DFT results

| formula | space group | functional | remark | enthalpy of formation [eV per atom] |
|---|---|---|---|---|
| ordered Ge$_{0.75}$Sn$_{0.25}$ | P2$_{1}$/m, #11 | PET-OMAD-S (machine-learned potential) | - | 0.07 |
| Mo1 O4 Zr1 | P2$_{1}$, #4 | r2SCAN+rVV10 | doubtful: it includes the strain energy of another functional's geometry | -2.84 |
| Bi2 Ge2 S1 Te4 | Cm, #8 | DFT (LDA) | - | -0.11 |
| B2 Co1 Pt1 | P2$_{1}$/m, #11 | DFT-PBEsol | doubtful: it includes the strain energy of another functional's geometry | -0.13 |
| Ni3 Ru1 Si4 | Pm, #6 | r2SCAN+rVV10 | - | -0.54 |
| ordered GaTe$_{0.5}$Se$_{0.5}$ | Pbcm, #57 | DFT-PBE | - | -0.34 |
| B5 C1 La1 | P4mm, #99 | DFT (LDA) | doubtful: it includes the strain energy of another functional's geometry | -0.34 |
| Pb1 S2 Se2 W1 | P2/m, #10 | rev-vdW-DF2 | - | -0.36 |